DFT results

Within ωB97M-V/SMD//B3LYP-D4, the sixth transition state in the aqueous cleavage of the Si-O bond of SiF3-OSiH3 (a cluster model of SiO2) by water (helped by F⁻) (3 further explicit waters, etchant at 1 mol/L, associative path; at this point: Si-O breaks) is found to have a Si-O Wiberg bond order (bond to the leaving group) of 0.12, an intrinsic atomic orbital charge on the central Si of 2.08 e and an intrinsic atomic orbital charge on the leaving O of -0.90 e.
Within ωB97M-V/SMD//B3LYP-D4, the intermediate in the aqueous cleavage of the Si-O bond of Si(OH)3-OSO2OH (a cluster model of SiO2 in sulfuric acid) by water (3 further explicit waters, in pure water, associative path; at this point: adduct) is found to have a Si-O Wiberg bond order (bond to the leaving group) of 0.55, an intrinsic atomic orbital charge on the central Si of 1.89 e and an intrinsic atomic orbital charge on the leaving O of -0.95 e.
Within ωB97M-V/SMD//B3LYP-D4, the first transition state in the aqueous cleavage of the Si-O bond of Si(CH2Cl)(OH)2-OSiH3 (a cluster model of a low-k film or a silane's monolayer) by OH⁻ (3 further explicit waters, etchant at 1 mol/L, associative path; at this point: Si-O forms and H transfer) is found to have a Si-O Wiberg bond order (bond to the leaving group) of 0.66, an intrinsic atomic orbital charge on the central Si of 1.79 e, an intrinsic atomic orbital charge on the leaving O of -1.03 e and a Si-O Wiberg bond order (forming bond) of 0.20.
the third intermediate in the aqueous cleavage of the Si-O bond of Si(OH)F2-OSiH3 (a cluster model of SiO2) by HF2⁻ with NH4⁺ (3 further explicit waters, etchant at 1 mol/L, its parts already together, associative path; at this point: adduct) was studied in ωB97M-V/SMD//B3LYP-D4, where its Si-O Wiberg bond order (bond to the leaving group) equals 0.49, its intrinsic atomic orbital charge on the central Si equals 1.95 e and its intrinsic atomic orbital charge on the leaving O equals -0.97 e.
the third transition state in the aqueous cleavage of the Si-O bond of Si(OSiH3)3-OH (a cluster model of SiO2) by HF with H3O⁺ (3 further explicit waters, etchant at 1 mol/L, its parts already together, associative path; at this point: Si-O breaks) was studied in ωB97M-V/SMD//B3LYP-D4, where its Si-O Wiberg bond order (bond to the leaving group) equals 0.20, its intrinsic atomic orbital charge on the central Si equals 1.95 e and its intrinsic atomic orbital charge on the leaving O equals -0.72 e.
Within ωB97M-V/SMD//B3LYP-D4, the first intermediate in the aqueous cleavage of the Si-O bond of SiF2-O in the ring SiF2O(SiH2O)4 (a cluster model of SiO2) by HF2⁻ (3 further explicit waters, etchant at 1 mol/L, associative path; at this point: adduct) is found to have a Si-O Wiberg bond order (bond to the leaving group) of 0.65, an intrinsic atomic orbital charge on the central Si of 1.99 e and an intrinsic atomic orbital charge on the leaving O of -1.00 e.
the first intermediate in the aqueous cleavage of the Si-O bond of Si(OSiH3)2(OH)-OH (a cluster model of SiO2) by H3PO4 (3 further explicit waters, etchant at 1 mol/L, associative path; at this point: adduct) was studied in ωB97M-V/SMD//B3LYP-D4, where its Si-O Wiberg bond order (bond to the leaving group) equals 0.64, its intrinsic atomic orbital charge on the central Si equals 1.87 e and its intrinsic atomic orbital charge on the leaving O equals -0.84 e.
the third transition state in the aqueous cleavage of the Si-O bond of SiF3-OSiH3 (a cluster model of SiO2) by water (helped by H2PO4⁻) (3 further explicit waters, etchant at 1 mol/L, associative path; at this point: H transfer) was studied in ωB97M-V/SMD//B3LYP-D4, where its Si-O Wiberg bond order (bond to the leaving group) equals 0.43, its intrinsic atomic orbital charge on the central Si equals 2.01 e and its intrinsic atomic orbital charge on the leaving O equals -0.90 e.
the second intermediate in the aqueous cleavage of the Si-O bond of Si(OH)3-OAs(OH)2 (a cluster model of arsenic-doped oxide) by HF with H3O⁺ (3 further explicit waters, etchant at 1 mol/L, its parts already together, associative path; at this point: adduct) was studied in ωB97M-V/SMD//B3LYP-D4, where its Si-O Wiberg bond order (bond to the leaving group) equals 0.53, its intrinsic atomic orbital charge on the central Si equals 1.90 e, its intrinsic atomic orbital charge on the leaving O equals -0.91 e and its Si-F Wiberg bond order (new bond) equals 0.49.
the third intermediate in the aqueous cleavage of the Si-O bond of SiF3-OSiH3 (a cluster model of SiO2) by H3PO4 (3 further explicit waters, etchant at 1 mol/L, associative path; at this point: adduct) was studied in ωB97M-V/SMD//B3LYP-D4, where its Si-O Wiberg bond order (bond to the leaving group) equals 0.42, its intrinsic atomic orbital charge on the central Si equals 1.96 e and its intrinsic atomic orbital charge on the leaving O equals -0.85 e.
the second transition state for Si–O bond cleavage in the SiO₂ cluster model SiF₃-OSi(OSiH₃)₃ by HF and H₃O⁺ in aqueous solution (3 further explicit waters, etchant at 1 mol/L, its parts already together, associative path; at this point: Si-O forms) was studied in ωB97M-V/SMD//B3LYP-D4, where its Si-O Wiberg bond order (bond to the leaving group) equals 0.58, its intrinsic atomic orbital charge on the central Si equals 2.04 e, its intrinsic atomic orbital charge on the leaving O equals -0.97 e and its Si-O Wiberg bond order (forming bond) equals 0.06.
Within ωB97M-V/SMD//B3LYP-D4, the third transition state in the aqueous cleavage of the Si-O bond of Si(OH)3-OSn(OH)3 (a cluster model of a silicate of Sn) by acid hydrolysis with H3O⁺ (3 further explicit waters, etchant at 1 mol/L, associative path; at this point: Si-O breaks) is found to have a Si-O Wiberg bond order (bond to the leaving group) of 0.24, an intrinsic atomic orbital charge on the central Si of 1.91 e and an intrinsic atomic orbital charge on the leaving O of -0.86 e.
Within ωB97M-V/SMD//B3LYP-D4, the first intermediate in the aqueous cleavage of the Si-O bond of SiF2-O in the ring SiF2O(SiH2O) (a cluster model of strained SiO2) by water (3 further explicit waters, in pure water, associative path; at this point: adduct) is found to have a Si-O Wiberg bond order (bond to the leaving group) of 0.52, an intrinsic atomic orbital charge on the central Si of 1.98 e and an intrinsic atomic orbital charge on the leaving O of -1.04 e.
Within ωB97M-V/SMD//B3LYP-D4, the first transition state in the aqueous cleavage of the Si-O bond of Si(OH)2-O in the ring Si(OH)2O(Si(OH)2O) (a cluster model of strained SiO2) by H3PO4 (3 further explicit waters, etchant at 1 mol/L, associative path; at this point: Si-O forms) (remark: a structure keeps a stray imaginary mode) is found to have a Si-O Wiberg bond order (bond to the leaving group) of 0.62, an intrinsic atomic orbital charge on the central Si of 1.94 e, an intrinsic atomic orbital charge on the leaving O of -1.02 e and a Si-O Wiberg bond order (forming bond) of 0.05.
the third transition state (TS3) in the mechanism by which NH₃ breaks the Si–O bond of Si(OSiH₃)(OH)₂-OSiH₃ (a cluster representing SiO₂) in water (3 further explicit waters, etchant at 1 mol/L, associative path; at this point: 3 H transfers) was studied in ωB97M-V/SMD//B3LYP-D4, where its Si-O Wiberg bond order (bond to the leaving group) equals 0.48, its intrinsic atomic orbital charge on the central Si equals 1.79 e and its intrinsic atomic orbital charge on the leaving O equals -0.98 e.
the sixth transition state in the aqueous cleavage of the Si-O bond of SiF3-OPO(OH)2 (a cluster model of phosphosilicate glass) by HF2⁻ (3 further explicit waters, etchant at 1 mol/L, associative path; at this point: Si-O breaks) was studied in ωB97M-V/SMD//B3LYP-D4, where its Si-O Wiberg bond order (bond to the leaving group) equals 0.04, its intrinsic atomic orbital charge on the central Si equals 2.09 e and its intrinsic atomic orbital charge on the leaving O equals -1.04 e.
Within ωB97M-V/SMD//B3LYP-D4, the third transition state in the aqueous cleavage of the Si-O bond of Si(OH)3-OSiH3 (a cluster model of SiO2) by water (3 further explicit waters, in pure water, associative path; at this point: H transfer) is found to have a Si-O Wiberg bond order (bond to the leaving group) of 0.42, an intrinsic atomic orbital charge on the central Si of 1.87 e and an intrinsic atomic orbital charge on the leaving O of -0.91 e.
the Si(OH)₂F-OSiH₃ cluster model of SiO₂ at the second transition state of silicon–oxygen bond scission by OH⁻ in aqueous medium (3 further explicit waters, etchant at 1 mol/L, associative path; at this point: Si-O breaks) was studied in ωB97M-V/SMD//B3LYP-D4, where its Si-O Wiberg bond order (bond to the leaving group) equals 0.20, its intrinsic atomic orbital charge on the central Si equals 1.94 e and its intrinsic atomic orbital charge on the leaving O equals -1.04 e.
Within ωB97M-V/SMD//B3LYP-D4, the first transition state in the aqueous cleavage of the Si-O bond of Si(OH)-O at a corner of the prism Si6O9, on the edge between its two triangles, whose other corners bear H (a cluster model of SiO2) by water (helped by H3PO4) (3 further explicit waters, etchant at 1 mol/L, associative path; at this point: Si-O forms) is found to have a Si-O Wiberg bond order (bond to the leaving group) of 0.71, an intrinsic atomic orbital charge on the central Si of 1.91 e, an intrinsic atomic orbital charge on the leaving O of -0.99 e and a Si-O Wiberg bond order (forming bond) of 0.14.
Within ωB97M-V/SMD//B3LYP-D4, the second intermediate in the aqueous cleavage of the Si-O bond of Si(OH)3-OPO(OH)2 (a cluster model of phosphosilicate glass) by HF with H3O⁺ (3 further explicit waters, etchant at 1 mol/L, its parts already together, associative path; at this point: adduct) is found to have a Si-O Wiberg bond order (bond to the leaving group) of 0.49, an intrinsic atomic orbital charge on the central Si of 1.94 e, an intrinsic atomic orbital charge on the leaving O of -0.99 e and a Si-F Wiberg bond order (new bond) of 0.52.
intermediate IM2 in the Si-O bond-breaking reaction of HF₂⁻(aq) with the SiO₂ model cluster Si(OH)F₂-OSiH₃ (4 further explicit waters, etchant at 1 mol/L, associative path; at this point: adduct) was studied in ωB97M-V/SMD//B3LYP-D4, where its Si-O Wiberg bond order (bond to the leaving group) equals 0.49, its intrinsic atomic orbital charge on the central Si equals 1.95 e and its intrinsic atomic orbital charge on the leaving O equals -0.98 e.
the second intermediate in the aqueous cleavage of the Si-O bond of Si(OH)2F-OSiH3 (a cluster model of SiO2) by HF with acetic acid (3 further explicit waters, etchant at 1 mol/L, its parts already together, associative path; at this point: adduct) was studied in ωB97M-V/SMD//B3LYP-D4, where its Si-O Wiberg bond order (bond to the leaving group) equals 0.38, its intrinsic atomic orbital charge on the central Si equals 1.98 e and its intrinsic atomic orbital charge on the leaving O equals -0.86 e.
the second transition state in the aqueous cleavage of the Si-O bond of SiF3-OSiH3 (a cluster model of SiO2) by water (helped by F⁻) (3 further explicit waters, etchant at 1 mol/L, associative path; at this point: Si-O forms) was studied in ωB97M-V/SMD//B3LYP-D4, where its Si-O Wiberg bond order (bond to the leaving group) equals 0.68, its intrinsic atomic orbital charge on the central Si equals 2.02 e, its intrinsic atomic orbital charge on the leaving O equals -1.03 e and its Si-O Wiberg bond order (forming bond) equals 0.07.
the fourth intermediate in the aqueous cleavage of the Si-O bond of Si(OSiH3)F2-OSiH3 (a cluster model of SiO2) by H2PO4⁻ (3 further explicit waters, etchant at 1 mol/L, associative path; at this point: adduct) was studied in ωB97M-V/SMD//B3LYP-D4, where its Si-O Wiberg bond order (bond to the leaving group) equals 0.37, its intrinsic atomic orbital charge on the central Si equals 1.89 e and its intrinsic atomic orbital charge on the leaving O equals -0.83 e.
the third intermediate in the aqueous cleavage of the Si-O bond of SiF3-OSi(OSiH3)3 (a cluster model of SiO2) by HF with H3O⁺ (3 further explicit waters, etchant at 1 mol/L, its parts already together, associative path; at this point: adduct) was studied in ωB97M-V/SMD//B3LYP-D4, where its Si-O Wiberg bond order (bond to the leaving group) equals 0.38, its intrinsic atomic orbital charge on the central Si equals 2.01 e and its intrinsic atomic orbital charge on the leaving O equals -0.83 e.
the second intermediate in the aqueous cleavage of the Si-O bond of SiF2-O in the ring SiF2O(SiH2O)4 (a cluster model of SiO2) by water (helped by H3PO4) (3 further explicit waters, etchant at 1 mol/L, associative path; at this point: adduct) was studied in ωB97M-V/SMD//B3LYP-D4, where its Si-O Wiberg bond order (bond to the leaving group) equals 0.39, its intrinsic atomic orbital charge on the central Si equals 1.99 e and its intrinsic atomic orbital charge on the leaving O equals -0.85 e.
Within ωB97M-V/SMD//B3LYP-D4, the second transition state in the aqueous cleavage of the Si-O bond of SiH(OSiH3)2-OSiH3 (a cluster model of hydrogen silsesquioxane) by H3PO4 (3 further explicit waters, etchant at 1 mol/L, associative path; at this point: Si-O breaks and H transfer) is found to have a Si-O Wiberg bond order (bond to the leaving group) of 0.42, an intrinsic atomic orbital charge on the central Si of 1.61 e and an intrinsic atomic orbital charge on the leaving O of -0.92 e.
the first TS of Si-O cleavage (SiO₂ cluster model SiF₃-OSiF₃, etchant HF with H₃O⁺, aqueous) (3 further explicit waters, etchant at 1 mol/L, its parts already together, associative path; at this point: Si-F forms and H transfer) was studied in ωB97M-V/SMD//B3LYP-D4, where its Si-O Wiberg bond order (bond to the leaving group) equals 0.70, its intrinsic atomic orbital charge on the central Si equals 2.12 e, its intrinsic atomic orbital charge on the leaving O equals -1.02 e and its Si-F Wiberg bond order (forming bond) equals 0.16.
Within ωB97M-V/SMD//B3LYP-D4, the third intermediate in the aqueous cleavage of the Si-O bond of SiF3-OH by water (3 further explicit waters, in pure water, associative path; at this point: adduct) is found to have a Si-O Wiberg bond order (bond to the leaving group) of 0.55, an intrinsic atomic orbital charge on the central Si of 2.03 e and an intrinsic atomic orbital charge on the leaving O of -0.73 e.
the second transition state in the aqueous cleavage of the Si-O bond of Si(OH)3-OB(OH)3⁻ (a cluster model of borosilicate glass) by H3PO4 (3 further explicit waters, etchant at 1 mol/L, associative path; at this point: H transfer) was studied in ωB97M-V/SMD//B3LYP-D4, where its Si-O Wiberg bond order (bond to the leaving group) equals 0.57, its intrinsic atomic orbital charge on the central Si equals 1.87 e and its intrinsic atomic orbital charge on the leaving O equals -0.78 e.
Within ωB97M-V/SMD//B3LYP-D4, aqueous SiF2-O in the ring SiF2O(SiH2O)2 (before any attack on the bond shown by the dash) is found to have a Si-O Wiberg bond order (bond to the leaving group) of 0.76, an intrinsic atomic orbital charge on the central Si of 2.08 e, an intrinsic atomic orbital charge on the leaving O of -1.02 e, a HOMO energy of -11.112 eV and a LUMO energy (may be a diffuse state) of 0.717 eV.
the third transition state in the aqueous cleavage of the Si-O bond of Si(OH)2F-OSi(OH)3 (a cluster model of SiO2) by water (helped by H3PO4) (3 further explicit waters, etchant at 1 mol/L, associative path; at this point: Si-O breaks) was studied in ωB97M-V/SMD//B3LYP-D4, where its Si-O Wiberg bond order (bond to the leaving group) equals 0.21, its intrinsic atomic orbital charge on the central Si equals 1.97 e and its intrinsic atomic orbital charge on the leaving O equals -0.88 e.